Cr3Fe5 [Cmmm] (-2% biaxial strain in the (001) plane) was studied in PBEsol (remark: doubtful), where its a equals 6.807 Å, its b equals 6.818 Å, its lattice parameter c equals 3.551 Å, its density equals 8.771 g cm⁻³, its nearest-neighbor distance averaged over all atoms equals 2.396 Å and its d_min(Cr–first shell) equals 2.384 Å.
CoPdHf [No. 107] was studied in r²SCAN, where its V/N equals 15.7 Å³ per atom.
WIr3Co2 [C2/m] was studied in BEEF-vdW, where its total magnetic moment per atom equals 0.43 Bohr magnetons per atom.
Within PBEsol, Hf2MoTiO8 [C222] is found to have a calculated E_gap of 0.00 eV.
Within HSE06, Ga2Al4NiY [No. 166] is found to have a calculated E_gap of 0.00 eV.
InZr6Hf [No. 38] (+1.6% uniaxial strain along [001]) was studied in r²SCAN, where its electronic DOS in a window of about ±0.4 eV centered on the Fermi energy equals 1.167 states/eV per atom, its E(ε) − E(0) equals 1.993 meV per atom and its uniaxial stress σ (positive in tension) equals 1.614 GPa.
Ga5RuU [No. 123] was studied in PBEsol, where its total magnetic moment per atom equals 0.00 Bohr magnetons per atom.
Within PBEsol, AlInHg2Cl4 [No. 8] is found to have a V/N of 30.0 Å³ per atom.